MnSn2O2Br2 (space group C2/m) | r²SCAN+U+rVV10 | effective mass of electrons 0.41 m₀
tetragonal CuInGeS4 (space group I-4) | r²SCAN | effective mass of electrons 0.25 m₀
monoclinic RbNaCeO3 (space group P21/m) | r²SCAN | effective mass of electrons 45.00 m₀
tetragonal silver selenate (Ag2SeO4) (space group I-42m) | r²SCAN | effective mass of electrons 0.39 m₀